Calculated properties

1. Ba3SrTa2O9 (P-3m1), C replacing O (6-fold site), 11.1% C doping: DFT-HSE06 calculated width of the largest electronic gap close to EF 1.447 eV, calculated occupied-unoccupied gap 1.447 eV, total magnetization of the cell 2 μ_B
2. Ni5AlSe2 (I4/mmm), two-dimensional crystal, N = 2 layers: vdW-DF3-opt1 density of states within about 0.2 eV of the Fermi energy 0.473 states/eV per atom